Task: estimate the DFT (r2SCAN) result for BeTe₂Zn (P4̄m2) (+1.5% uniaxial strain along [001]).
Answer: strain energy E_s 1.046 meV/atom and uniaxial stress (tension positive) 0.903 GPa

Task: estimate the r²SCAN-L result for NTaTi (P31m).
Answer: electronic density of states near the Fermi level (within about 0.2 eV) 0.392 states/eV per atom

Task: estimate the B1WC result for Gd3RbTl2S6 (C2/m).
Answer: computed energy band gap 2.26 eV

Task: estimate the DFT (PBEsol) result for Hg₇Se₃Te₄ (R3m).
Answer: E_form -0.16 eV per atom

Q: What does DFT (PBEsol) give for IrAg2CuAl4 (P3m1) (+1.6% uniaxial strain along [11-20], other dimensions held)?
A: The electronic density of states near the Fermi level (within about 0.2 eV) is 0.239 states/eV per atom, the strain energy E_s is 2.560 meV/atom and the uniaxial stress (tension positive) is 3.194 GPa.

Q: What does optB88-vdW give for Cu₆PdZn (P4/mmm) (remark: doubtful: it includes the strain energy of another functional's geometry)?
A: The E_form is -0.07 eV per atom.

Task: estimate the DFT (r2SCAN) result for LiNaS (P4/nmm).
Answer: computed energy band gap 3.96 eV

Q: What does DFT (PBEsol) give for CsNa₂SSbSe₃ (Cm)?
A: The incompressibility is 17 GPa.